First-principles data

With DD-PBE0 on HSE06 geometries, we obtain for an Au_Ge center in germanium-I (at the measured lattice, charge -2, spin 1/2, about Cs symmetry, nucleus: Ge with 4 Ge at 2.45 to 2.46 Å, 7.94 Å from the atom with the most spin, mean of 2 alike) (remark: sensitive to the k-mesh; the isotropic part lacks core polarization) an a_iso(⁷³Ge) of -8.17 MHz and an anisotropic ⁷³Ge hyperfine coupling constant b (A∥ = a + 2b) of -1.33 MHz.